DFT results

compound	space group	system	method	result
RuRbO$_3$	R$\bar{3}$m	-	HSE06	volume 15.4 Å³ per atom
Heusler NbCo2Al	Fm-3m	+1.6% biaxial strain in the (001) plane	MACE-MPA-0 (machine-learned potential)	volume 13.1 Å³ per atom
MgSc3O	Pm-3m	+1.5% shear strain between [110] and [001]	SevenNet-l3i5 (machine-learned potential)	min. optical phonon freq. at Γ (imag. as negative) 71.38 1/cm
AlRhTiMg	F$\bar{4}$3m	-	LDA	electron effective mass m* 1.32 mₑ
RbNaLiP	R3m	-	mBEEF	theoretical band gap E$_g$ 0.61 eV
ordered Cd$_{0.25}$Hg$_{0.75}$Te	I$\bar{4}$2m	-	LDA	volume 33.0 Å³ per atom
Sn$_2$MgBeAs$_4$	I$\bar{4}$2m	-	HSE06	formation enthalpy -0.32 eV/atom
Cu$_5$Rh	P2/m	-	HSE06	theoretical band gap E$_g$ 0.00 eV
NaAlTe2	C2	-	r²SCANh	theoretical band gap E$_g$ 3.04 eV
MgCa$_4$Sr	P4/mmm	-	SevenNet-0 (machine-learned potential)	min. optical phonon freq. at Γ (imag. as negative) 45.26 1/cm
HfNbSe4	P2/m	-	r²SCAN+D3(BJ)	volume 23.3 Å³ per atom
BaSbO3	C2/m	-	MACE-MPA-0 (machine-learned potential)	min. optical phonon freq. at Γ (imag. as negative) 21.99 1/cm